monoclinic Pt3Se2Te4 (space group Cm, no. 8), neutral vacancy on the platinum sublattice (next to 1 Se and 5 Te), simulation box of 27 atoms by r²SCAN+rVV10 (remark: doubtful: the average over energy may be far from the value at the Fermi level itself, and can even change the other way) => density of states within about 0.4 eV of the Fermi energy 0.277 states/eV per atom
ZrTi3Mo4Si8 (space group C2), neutral Ti-on-Mo antisite (next to 6 Si), 32-atom cell by DFT-PBEsol => density of states within about 0.4 eV of the Fermi energy 0.641 states/eV per atom
hexagonal AlMg6Sn (space group P-6m2, no. 187) by revPBE+D3(BJ) => density of states within about 0.4 eV of the Fermi energy 0.390 states/eV per atom
CoPdNi (space group P3m1), Ag substituting for Ni, 25% Ag by DFT-PBEsol => density of states within about 0.4 eV of the Fermi energy 1.187 states/eV per atom, spin polarization around the Fermi energy -67.42 %, total spin moment per cell 10.11 μB, largest atomic spin magnetic moment 1.831 μB
Pt6GaSn (space group P4/mmm) by optB88-vdW => density of states within about 0.4 eV of the Fermi energy 0.454 states/eV per atom
trigonal HfSSe3Ti (space group P3m1, no. 156), neutral native titanium interstitial, simulation box of 24 atoms by PBE+D3(BJ) (remark: doubtful) => density of states within about 0.4 eV of the Fermi energy 0.451 states/eV per atom
NaCl-type PSc, neutral vacancy on the phosphorus sublattice, simulation box of 32 atoms by DFT-PBEsol => density of states within about 0.4 eV of the Fermi energy 0.252 states/eV per atom
CaYPS (space group Pmmm), under -1.6% of biaxial strain in the (100) plane (on the ordered crystal's own axes) by DFT-PBE => density of states within about 0.4 eV of the Fermi energy 0.044 states/eV per atom